- Y3Sn7 [Cmmm], (010) surface, 13.1 Å film: PBEsol WF 4.0 eV
- OsGa2 [Fddd], (001) surface plane, 8.7 Å slab: PBEsol WF 4.7 eV
- Zr2TiN2 [C2/m], (100) surface plane, 9.2 Å slab: r2SCAN WF 2.9 eV
- Nb3Se2 [I4/mmm], 2D sheet, 3 monolayers: r2SCAN WF 4.0 eV
- HfZrTi2As2 [I4mm], (100) surface plane, 7.5 Å slab: HISS WF 3.8 eV
- Ti2NbC, thin film exposing the (100) face, approximately 10 Å thick, indexed in the ordered unit cell, with Hf on the outermost Ti sites: HSE12s WF 3.8 eV
- Hf3Cr2N5 [I4/mmm], (001) surface plane, 10.9 Å slab: r2SCAN+rVV10 WF 2.2 eV
- Rh4Ni [I4/mmm], (101) surface plane, 7.9 Å slab: r2SCAN WF 4.5 eV
- Ca2RuZn6 [P-3m1], (0001) surface plane, 5.8 Å slab: SG4 WF 3.8 eV
- ZrMo2Se4Te2 [Cm], 2D sheet, 2 monolayers: r2SCAN (remark: doubtful) WF 5.1 eV
- La4Te3S [R-3m], (11-20) surface plane, 4.4 Å slab: PBEsol WF 2.8 eV
- Zr4CoGa [P4/mcc], (101) surface plane, 8.3 Å slab: LDA WF 3.8 eV
- LaPtPdIn [R3m], (11-20) surface plane, 6.9 Å slab: r2SCAN WF 3.5 eV
- NbMo4Cr [P4/mmm], (101) surface plane, 11.8 Å slab: LDA WF 3.6 eV
- SrScPt2Zn [I-4m2], (100) surface plane, 8.3 Å slab: r2SCAN+SOC WF 3.4 eV
- V3Mo [Cmcm], (110) surface plane, 4.9 Å slab: HSE06 WF 3.8 eV
- Hf2ZnC [Cmcm], (001) surface plane, 6.7 Å slab: PBEsol WF 4.1 eV
- Ca3Pd2Ag [P4/mmm], (110) surface plane, 10.0 Å slab: PBEsol (remark: doubtful) WF 2.9 eV
- Pt2PdIn4, thin film exposing the (10-11) face, approximately 7 Å thick, indexed in the ordered unit cell, with Al on the outermost In sites: HSE06 WF 4.4 eV
- LaPdSb2, thin film exposing the (100) face, t ≈ 9 Å, outermost Sb atoms replaced with Sn: r2SCAN WF 3.6 eV
- Sc2Se3, Cd substituting for Sc in a sheet, 1 in 14: PBEsol (remark: doubtful) WF 6.4 eV
- PtGaGe [F-43m], (110) surface plane, 4.2 Å slab: HSE12s+SOC WF 4.7 eV
- Cu5Ge [C2/m], (100) surface, 15.3 Å film: LDA WF 4.6 eV
- Sr3Cu2Ga7 [C2/m], (100) surface plane, 4.6 Å slab: PBEsol WF 3.3 eV
- TaAl [I41/amd], (101) surface plane, 10.7 Å slab: r2SCAN+SOC WF 4.3 eV
- Mg5TiIr6 [Immm], (001) surface plane, 13.0 Å slab: r2SCAN+D3(BJ) WF 4.2 eV
- Nb4Mo3Ru2 [P-3m1], (0001) surface plane, 8.2 Å slab: rVV10 WF 4.3 eV
- RuRhPt2Al4 [P4mm], (110) surface plane, 4.3 Å slab: r2SCAN WF 4.9 eV
- BaCaF2 [R-3m], (10-10) surface plane, 7.5 Å slab: SOGGA WF 2.4 eV
- Ta4Rh, (110) film, about 10 Å thick ({310} on the underlying cubic axes): PBEsol WF 4.1 eV
- TaWMo [I4mm], (100) surface plane, 12.7 Å slab: MS-PBEl WF 4.1 eV
- Sc3GaO [P63/mmc], (10-10) surface plane, 5.3 Å slab: r2SCAN+rVV10 WF 4.0 eV